Calculated properties

crystal	space group	system	theory	remark	surface formation energy [J/m^2]
Al2AsSb	R3m	(11-20) surface, 4.2 Å film	r²SCAN	-	0.55
In2BP2As(100) slab	#119	7.6 Å film	r²SCAN	doubtful: it includes the strain energy of another functional's geometry	0.45
MgZnO2	P3m1	(11-20) surface, 4.9 Å film	PBEsol	-	1.26
T′-La2CuO4(100) slab	#139	9.9 Å film	MACE-MPA-0 (machine-learned potential)	-	0.91